With LAK on r²SCAN geometries, we obtain for an O atom (neighbours Zn at 1.90 Å (which has 4 O), In at 2.05 Å (4 O), In at 2.10 Å (5 O); 2.63 Å from the defect) at interstitial H (charge 0; as H on metal; nearest metals In at 1.8 Å, Ga at 3.0 Å, Ga at 3.6 Å, Zn at 3.6 Å and Zn at 4.3 Å) in low-density a-InGaZnO$_4$ (ρ = 4.75 g/cm³) (remark: a learned potential made the glass; the structure isn't a minimum in HSE06; this form is never the stable one in HSE06) a ¹⁷O a$_{iso}$ of -35.2 MHz, a principal ¹⁷O hyperfine coupling constant of smallest magnitude of -7.5 MHz, an intermediate-magnitude principal component of the oxygen-17 hyperfine interaction of -8.3 MHz and a largest-magnitude ¹⁷O A-tensor principal component of -89.7 MHz.